{"formula": "Y8RhPt5", "sg": "I-4", "xc": "DFT (r2SCAN)", "EFG Vzz (Rh) [×10²¹ V/m²]": -12.2, "EFG asymmetry (Rh)": 0.00}
{"formula": "SrAu4Bi", "sg": "F-43m", "xc": "DFT (r2SCAN)", "EFG Vzz (Sr) [×10²¹ V/m²]": 0.00, "EFG Vzz (Bi) [×10²¹ V/m²]": 0.00}
{"formula": "Rb2CrTiS4", "sg": "Fddd", "xc": "r2SCAN+rVV10", "EFG Vzz (S) [×10²¹ V/m²]": 3.47, "EFG asymmetry (S)": 0.02, "S NQCC (absolute value) [MHz]": 5.83, "highest ν_NQR(S) [MHz]": 2.92}
{"formula": "La2Ru4Ge3P", "sg": "P4mm", "xc": "DFT (r2SCAN)", "EFG Vzz (P) [×10²¹ V/m²]": 3.40, "EFG asymmetry (P)": 0.00}
{"formula": "ScCuB", "sg": "Cmcm", "xc": "DFT (r2SCAN)", "EFG Vzz (Sc) [×10²¹ V/m²]": -0.69, "EFG asymmetry (Sc)": 0.02, "Sc NQCC (absolute value) [MHz]": 3.68, "highest ν_NQR(Sc) [MHz]": 0.788, "EFG Vzz (Cu) [×10²¹ V/m²]": -2.33, "EFG asymmetry (Cu)": 0.29}
{"formula": "Sr3LaAg4", "sg": "P4/mmm", "xc": "DFT (r2SCAN)", "EFG Vzz (La) [×10²¹ V/m²]": 1.09, "EFG asymmetry (La)": 0.00, "La NQCC (absolute value) [MHz]": 5.43, "highest ν_NQR(La) [MHz]": 1.16}
{"formula": "ScMo3B4", "sg": "Amm2", "xc": "DFT (r2SCAN)", "EFG Vzz (Sc) [×10²¹ V/m²]": 0.99, "EFG asymmetry (Sc)": 0.20, "Sc NQCC (absolute value) [MHz]": 5.27, "highest ν_NQR(Sc) [MHz]": 1.13}
{"formula": "Fe2Ni3Pd2", "sg": "C2/m", "xc": "DFT (r2SCAN)", "EFG Vzz (Fe) [×10²¹ V/m²]": -1.40, "EFG asymmetry (Fe)": 0.13, "EFG Vzz (Pd) [×10²¹ V/m²]": -1.03, "EFG asymmetry (Pd)": 0.93, "Pd NQCC (absolute value) [MHz]": 16.4, "highest ν_NQR(Pd) [MHz]": 4.39}